When trigonal Ta₅ZrC₆ [P3̄m1, No. 164] (-2% biaxial strain in the (0001) plane) is calculated with PBE, the DOS within ~0.4 eV of E_F is 0.299 states/eV per atom, the total energy per atom referenced to zero strain is 17.96 meV per atom and the half-trace of the in-plane stress tensor (compression negative) is -12.79 GPa.
When orthorhombic FeZrH₂ [Cmmm, No. 65] (on the lattice of TiFeH2) is calculated with PBE, the average nearest-neighbor distance is 1.844 Å and the mean Zr-site bond distance (CN = 7) is 2.076 Å.
When cubic zirconium(IV) nitride (Zr₃N₄) [I4̄3d, No. 220] is calculated with PBE (remark: doubtful: it includes the strain energy of another functional's geometry), the E_f is -1.36 eV atom⁻¹.
We ran PBEsol on tetragonal NiCoSi₄ [P4/mmm, No. 123] (-1% uniaxial strain along [001]) and found that its DOS within ~0.2 eV of E_F is 0.191 states/eV per atom.
We ran PBEsol on Pd2Si [P-62m] and found that its E_f is -0.76 eV atom⁻¹. As measured, it has a formation enthalpy of -240.2 kJ/mol.
When monoclinic Ti₃ZrSi₃Ge [Pm, No. 6] is calculated with PET-OMAD-S (machine-learned potential), the bulk modulus B_0 is 138 GPa.
When Zn2SbI [P-6m2] (at 0.5 GPa) is calculated with revPBE, the average volume per atom is 26.7 Å³ per atom.
When TiGeSi [Fdd2] (-1.6% biaxial strain in the (001) plane) is calculated with PBE, the DOS within ~0.2 eV of E_F is 0.353 states/eV per atom, the total energy per atom referenced to zero strain is 9.616 meV per atom and the half-trace of the in-plane stress tensor (compression negative) is -6.502 GPa.
When rhombohedral indium(III) fluoride (InF₃) [R3̄c, No. 167] (at 15 GPa) is calculated with PET-MAD-S 1.6 (machine-learned potential) (remark: without LO-TO splitting), the highest optical phonon frequency at Γ is 631 1/cm.
When rock-salt ZrC [Fm-3m] is calculated with PBE, the DOS within ~0.2 eV of E_F is 0.150 states/eV per atom, the mean Fermi velocity ⟨v_F⟩ is 5.603 10⁵ m/s, the VRH shear modulus G is 161.7 GPa, the aggregate Young's modulus Y (VRH) is 391.2 GPa, the elastic constant C11 is 459.8 GPa and the elastic constant C12 is 106.5 GPa. Experimentally, it has a shear modulus of 178 GPa (B1, 300 K), a Young's modulus of 407 GPa (cubic, 293 K, polycrystal average from single-crystal data), a C11 of 470 GPa (rock salt (B1)) and a C12 of 98.7 GPa (rock salt, single crystal).
When orthorhombic tin(II) sulfide (SnS) [Pnma, No. 62] is calculated with r²SCAN (remark: doubtful: it relaxed to a cell whose proportions differ from the given one's by over 8%), the computed minimum direct band gap is 1.484 eV. Measurements on it find a smallest direct gap of 1.3 eV (orthorhombic, approximate).
When orthorhombic ScGaMgO₄ [Imma, No. 74] (on the lattice of MgGaAlO4) is calculated with PBEsol, the reciprocal of the direction-averaged inverse hole effective mass is 1.103 mₑ.
When ZrN [P63/mmc] (+3% biaxial strain in the (0001) plane) is calculated with PBEsol, the lowest ω_opt(Γ) (< 0 if imaginary) is 163.4 1/cm.
When Mn2NiCu [R3m] is calculated with PBEsol, the DOS within ~0.2 eV of E_F is 1.232 states/eV per atom and the mean Fermi velocity ⟨v_F⟩ is 2.429 10⁵ m/s.
When tetragonal CdSnO₂ [P4mm, No. 99] (on the lattice of SnZnO2) is calculated with PBE+D3(BJ), the electron band mass is 0.34 mₑ.
We ran PBEsol on orthorhombic Sb₂GaP₂As [Imm2, No. 44] and found that its VRH shear modulus G is 27.03 GPa and its aggregate Young's modulus Y (VRH) is 70.39 GPa.
When ZrTiWSi6 [P2] is calculated with WC (remark: doubtful: it includes the strain energy of another functional's geometry), the E_f is -0.54 eV atom⁻¹.
When rhombohedral TiMg₂GeO₆ [R3, No. 146] (-1.6% uniaxial strain along [0001]) is calculated with rigid-ion Morse (force field), the total energy per atom referenced to zero strain is 2.122 meV per atom and the uniaxial normal stress (compression negative) is -4.138 GPa.
We ran PBEsol on TiPtZn2 [Fm-3m] and found that its computed energy gap is 0.00 eV.
We ran PBEsol on rhombohedral Mo₃WTa₃ [R3m, No. 160] (-2.25% biaxial strain in the (0001) plane) and found that its lattice parameter a is 4.400 Å, its unit-cell parameter c is 19.99 Å, its density is 15.08 g/cm^3, its average nearest-neighbor distance is 2.694 Å, its minimum first-shell distance around Mo is 2.684 Å and its longest Mo bond length in the first coordination shell is 2.842 Å.
When rhombohedral Sn₃HfS₈ [R3̄m, No. 166] is calculated with PW91, the average volume per atom is 24.6 Å³ per atom.
When tetragonal CuAgF₂ [P4/mmm, No. 123] is calculated with SevenNet-l3i5 (machine-learned potential), the lowest ω_opt(Γ) (< 0 if imaginary) is -170.6 1/cm.
We ran PBE+D3(BJ) on hexagonal AlB₃As₄ [P6̄m2, No. 187] and found that its average volume per atom is 19.9 Å³ per atom.
We ran PBEsol on trigonal Be₅CdSe₆ [P3m1, No. 156] and found that its computed energy gap is 1.42 eV.